Simulation summary

Mn2FeSi (F-43m)
functional: HISS
remark: not the ground state; doubtful: the cell isn't fully relaxed
lowest optical phonon at the zone centre (negative if imaginary): -446.3 cm⁻¹